At the DFT-r2SCAN level, the neutral O vacancy in SrLa3Cr2Ru2O12 (P1, #1) (O-rich) shows a defect formation energy of 4.10 eV.
According to DFT-r2SCAN, the neutral Ca vacancy in calcium tin telluride (CaSn4Te5) (C2/m, #12) (Ca-rich) has a defect formation energy of 3.22 eV.
At the DFT-r2SCAN level, the neutral O vacancy in silver tantalum oxide (Ag3Ta4O12) (Im-3, #204) (O-rich) shows a defect formation energy of 1.61 eV.
According to DFT-r2SCAN, the neutral O vacancy in TaAsO5 (Ama2, #40) (O-rich) has a defect formation energy of 2.08 eV.